Computed values

Task: estimate the HSE06 result for a vacant oxygen site near the boundary between (11-20)-oriented ZnO and its amorphous Al₂O₃ overlayer (0.8 Å into the amorphous Al2O3 from interface 2, at a site bonded to 2 Al + 1 Zn) (remark: one site in one model; one charge is only metastable; includes a wider rearrangement of the stack; not converged with the cell's size; a lower structure may be missing; this method missed its lab check).
Answer: transition level above valence band of ZnO (+2/+1) 3.70 eV, transition level below conduction band of ZnO (+2/+1) -1.18 eV, transition level above valence band of amorphous Al2O3 (+2/+1) 4.26 eV, transition level below conduction band of amorphous Al2O3 (+2/+1) 1.18 eV, transition level above valence band of ZnO (+2/0) 2.99 eV and transition level below conduction band of ZnO (+2/0) -0.47 eV